With ωB97M-V//r²SCAN+rVV10, we obtain for tricarbonyl(2,3-dimethylbutadiene)ruthenium adsorbed on a full inhibitor layer of bis(dimethylamino)dimethylsilane (bound by SiMe2(NMe2)2 + H* → SiC4H12N* + C2H7N; 2.1 per nm²), less one molecule per cell, on a-SiO2 with an OH site density of 4.1 sites/nm² (A = 1.45 nm² per cell) (remark: not checked against measurements; one patch of a glass that a learned potential made; the reference layer relaxed to a lower form; the slab has a lower form) a non-dissociative adsorption energy (negative if bound) of -0.76 eV.